DFT results

At the transition-state theory on optB88-vdW//r2SCAN+rVV10 (no better than guessing on published processes) level, the initial uptake of tricarbonyl(1,3-cyclohexadiene)ruthenium after the inhibitor trimethoxy(propyl)silane (100 Pa; a full layer wherever it stays) on clean Ru(0001) vs. amorphous SiO2 with 4.1 OH/nm² (under 10 Pa of precursor) (remark: r2SCAN+rVV10 missed its lab check on sticking probabilities; first steps on ideal surfaces, not a film's selectivity; one patch of a glass that a learned potential made; the slab has a lower form; this approach missed its lab check on selectivity; uptake on Ru(0001) is rough; uptake on SiO2 may be too low) shows a lg of the substrate-to-substrate uptake rate ratio, Ru(0001) divided by SiO2, T = 250 °C of 3.2 and a lg of the substrate-to-substrate uptake rate ratio, Ru(0001) divided by SiO2, T = 350 °C of 2.4.